DFT results

low-density non-crystalline InGaZnO4 (mass density 5.24 g/cm³), In atom (bonded to 5 O; 3.60 Å from the defect) at an O vacancy (charge +2; the missing O was bonded to 2 In, 1 Ga and 1 Zn; nearest metals Zn at 1.9 Å, Ga at 2.0 Å, In at 2.3 Å, In at 3.1 Å and In at 3.6 Å) by LAK on r2SCAN geometries (remark: such values missed their lab check, which had only other elements; a learned potential made the glass; includes a lasting rearrangement of the glass) -> quadrupole coupling C_Q of ¹¹⁵In 170 MHz